Formula & Space group & System & Method & Remark & Result \\
\hline
KNbO3 & Fd-3m & cesium atom occupying a potassium lattice site, sublattice concentration 1/8 & PBEsol & - & substitution energy 0.3 eV \\
La3ZrSb5 & P63/mcm & neutral antimony vacancy (8-fold site), 36-atom supercell, elemental reference states & HSE06 & doubtful: it includes the strain energy of another functional's geometry & formation energy 1.5 eV \\